At the r²SCAN+rVV10 level, a C atom (in C10H28GeO2SbSi2; bonded to 2 H, O and C; one of 2 alike) of the adsorbed product of the step O-Ge(OEt)3* + Sb(SiMe3)3 → O-Ge(OEt)2(Sb(SiMe3)2)* + SiMe3(OEt) (earlier: Ge(OEt)4 binds at O-H and loses OEt as EtOH) on hydroxylated α-cristobalite SiO2(101) (single silanols, 4.9 OH/nm²) (adsorbed at an areal density of 0.61/nm²) (remark: the product may have lower forms) shows a shortest C–H bond length of 1.09 angstrom, a maximum bond distance r_max(C–H) of 1.10 angstrom, a length of the C–O bond of 1.44 angstrom, a length of the C–C bond of 1.51 angstrom and a height z (z = 0 at the top heavy atom of the adsorbate-free surface) of 2.2 angstrom.
At the r²SCAN+rVV10 level, a C atom (bonded to 2 H, O and C; one of 4 alike) of intact adsorbed Si(OEt)4 on bare (100)-oriented germanium surface with asymmetric dimers in a primitive (2×2) pattern (adsorbed at an areal density of 0.78/nm²) shows a shortest C–H bond length of 1.09 angstrom, a maximum bond distance r_max(C–H) of 1.10 angstrom, a length of the C–O bond of 1.44 angstrom, a length of the C–C bond of 1.51 angstrom and a height z (z = 0 at the top heavy atom of the adsorbate-free surface) of 3.3 angstrom.
At the r²SCAN+rVV10 level, a C atom (bonded to 3 H and Si; one of 5 alike) of intact adsorbed SiMe3(NHSiMe3) on pristine Ta(110) (adsorbed at an areal density of 0.81/nm²) shows a shortest C–H bond length of 1.09 angstrom, a maximum bond distance r_max(C–H) of 1.10 angstrom, a length of the C–Si bond of 1.87 angstrom and a height z (z = 0 at the top heavy atom of the adsorbate-free surface) of 5.0 angstrom.
According to r²SCAN+rVV10, a C atom (in C6H15InN; bonded to 3 H and N; one of 2 alike) of the adsorbed product of the step O-H* + InMe2(dmp) → O-InMe(dmp)* + CH4 (dmp = 3-dimethylaminopropyl) on hydroxylated wz-ZnO(0001) (5.6 μ-OH nm⁻²) (adsorbed at an areal density of 0.92/nm²) (remark: the slab has an unscreened polarization field; the product may have lower forms) has a shortest C–H bond length of 1.09 angstrom, a maximum bond distance r_max(C–H) of 1.10 angstrom, a length of the C–N bond of 1.46 angstrom and a height z (z = 0 at the top heavy atom of the adsorbate-free surface) of 2.0 angstrom.
At the r²SCAN+rVV10 level, a C atom (bonded to 2 H and 2 C; one of 2 alike) of intact adsorbed tricarbonyl(1,3-cyclohexadiene)ruthenium on bare Co(0001) (coverage 1.19 per nm²) shows a shortest C–H bond length of 1.09 angstrom, a maximum bond distance r_max(C–H) of 1.10 angstrom, a shortest C-C bond distance of 1.51 angstrom, a longest C–C bond length of 1.53 angstrom and a height z (z = 0 at the top heavy atom of the adsorbate-free surface) of 4.6 angstrom.
At the r²SCAN+rVV10 level, a C atom (bonded to 2 H, N and C; one of 3 alike) of intact adsorbed NEt3 on pristine W(110) (adsorbed at an areal density of 0.88/nm²) shows a shortest C–H bond length of 1.09 angstrom, a maximum bond distance r_max(C–H) of 1.11 angstrom, a length of the C–N bond of 1.50 angstrom, a length of the C–C bond of 1.52 angstrom and a height z (z = 0 at the top heavy atom of the adsorbate-free surface) of 3.0 angstrom.
According to r²SCAN+rVV10, a C atom (in C3H9Si; bonded to 3 H and Si; C-Si 1.88 Å) of reacted SiMe3Cl (split into C3H9Si (on O) and Cl (on Y)) on Y2O3(111) (bixbyite, hydroxylated, bridging OH: 3.1 nm⁻²) (adsorbed at an areal density of 0.52/nm²) (remark: other products may be lower) has a shortest C–H bond length of 1.09 angstrom, a maximum bond distance r_max(C–H) of 1.10 angstrom and a height z (z = 0 at the top heavy atom of the adsorbate-free surface) of 2.5 angstrom.
According to r²SCAN+rVV10, a C atom (in C2H5Zn; bonded to 3 H and C) of the adsorbed product of the step O-H* + ZnEt2 → O-ZnEt* + C2H6 on (-111) face of monoclinic-phase HfO2 hydroxylated to 2.3 terminal and 2.3 bridging OH nm⁻² with 2.3 coadsorbed H2O nm⁻² (adsorbed at an areal density of 0.76/nm²) (remark: the product may have lower forms) has a shortest C–H bond length of 1.09 angstrom, a maximum bond distance r_max(C–H) of 1.10 angstrom, a length of the C–C bond of 1.53 angstrom and a height z (z = 0 at the top heavy atom of the adsorbate-free surface) of 1.3 angstrom.
According to r²SCAN+rVV10, a C atom (bonded to 2 H, N and C; one of 2 alike) of intact adsorbed HNEt2 on pristine Cu(111) (adsorbed at an areal density of 1.14/nm²) has a shortest C–H bond length of 1.09 angstrom, a maximum bond distance r_max(C–H) of 1.10 angstrom, a length of the C–N bond of 1.48 angstrom, a length of the C–C bond of 1.52 angstrom and a height z (z = 0 at the top heavy atom of the adsorbate-free surface) of 2.9 angstrom.
According to r²SCAN+rVV10, a C atom (bonded to 3 H and N; one of 6 alike) of intact adsorbed HfCp(NMe2)3 on bare Si0.5Ge0.5(100) in the p(2×2) buckled-dimer reconstruction (adsorbed at an areal density of 0.82/nm²) (remark: one random arrangement of the alloy; partly dissociated, with a bond stretched by over 18%; at best metastable, as a reacted form is lower) has a shortest C–H bond length of 1.09 angstrom, a maximum bond distance r_max(C–H) of 1.11 angstrom, a length of the C–N bond of 1.44 angstrom and a height z (z = 0 at the top heavy atom of the adsorbate-free surface) of 1.2 angstrom.
At the r²SCAN+rVV10 level, a C atom (bonded to 3 H and N; one of 4 alike) of intact adsorbed W(NtBu)2(NMe2)2 on distorted form of the adsorbate-free c-TaN(100) surface (adsorbed at an areal density of 0.65/nm²) (remark: the thin slab distorts; the surface is metastable, as it has a lower form; at best metastable, as a reacted form is lower; a bond of the surface opens) shows a shortest C–H bond length of 1.09 angstrom, a maximum bond distance r_max(C–H) of 1.10 angstrom, a length of the C–N bond of 1.47 angstrom and a height z (z = 0 at the top heavy atom of the adsorbate-free surface) of 2.4 angstrom.
At the r²SCAN+rVV10 level, a C atom (bonded to 3 H and N; one of 4 alike) of intact adsorbed SiMe2(NMe2)2 on pristine GaAs(110) (adsorbed at an areal density of 0.74/nm²) shows a shortest C–H bond length of 1.09 angstrom, a maximum bond distance r_max(C–H) of 1.10 angstrom, a length of the C–N bond of 1.45 angstrom and a height z (z = 0 at the top heavy atom of the adsorbate-free surface) of 3.6 angstrom.
At the r²SCAN+rVV10 level, a C atom (in a molecule with no bond to the surface; bonded to 3 H and N; one of 4 alike) of intact adsorbed Zr(NEtMe)4 on β-Si3N4(0001) (6.0 NH2/nm², 6.0 NH/nm²) (adsorbed at an areal density of 0.67/nm²) shows a shortest C–H bond length of 1.09 angstrom, a maximum bond distance r_max(C–H) of 1.10 angstrom, a length of the C–N bond of 1.45 angstrom and a height z (z = 0 at the top heavy atom of the adsorbate-free surface) of 2.4 angstrom.
At the r²SCAN+rVV10 level, a C atom (in C5H7O2; bonded to 3 H and C; one of 2 alike) of reacted acetylacetone (enol) (split into C5H7O2 (on In) and H (on O)) on fluorinated (111)-oriented bixbyite In2O3 surface with 3.4 μ-F per nm² (adsorbed at an areal density of 0.56/nm²) (remark: other products may be lower) shows a shortest C–H bond length of 1.09 angstrom, a maximum bond distance r_max(C–H) of 1.10 angstrom, a length of the C–C bond of 1.50 angstrom and a height z (z = 0 at the top heavy atom of the adsorbate-free surface) of 1.9 angstrom.
According to r²SCAN+rVV10, a C atom (in C4H12N2Ti; bonded to 3 H and N; one of 4 alike) of the adsorbed product of the step O-H* + O-Ti(NMe2)3* → (O)2Ti(NMe2)2* + HNMe2 (earlier: Ti(NMe2)4 binds at O-H and loses NMe2 as HNMe2) on hydroxylated h-La2O3(0001) with 10.0 OH nm⁻² (adsorbed at an areal density of 0.83/nm²) (remark: one of several forms of this termination; the surface is metastable, as it has a lower form; the product may have lower forms) has a shortest C–H bond length of 1.09 angstrom, a maximum bond distance r_max(C–H) of 1.10 angstrom, a length of the C–N bond of 1.44 angstrom and a height z (z = 0 at the top heavy atom of the adsorbate-free surface) of 2.8 angstrom.
At the r²SCAN+rVV10 level, a C atom (in C6H16N2Ti; bonded to 3 H and N; 2.2 Å above the adsorbate-free surface's top heavy atom) of the adsorbed product of the step O-H* + O-Ti(NEtMe)3* → (O)2Ti(NEtMe)2* + HNEtMe (earlier: Ti(NEtMe)4 binds at O-H and loses NEtMe as HNEtMe) on OH-terminated anatase TiO2(001) (4.7 terminal OH nm⁻²) (adsorbed at an areal density of 0.78/nm²) (remark: the real surface's full reconstruction is left out; the product may have lower forms) shows a shortest C–H bond length of 1.09 angstrom, a maximum bond distance r_max(C–H) of 1.10 angstrom and a length of the C–N bond of 1.45 angstrom.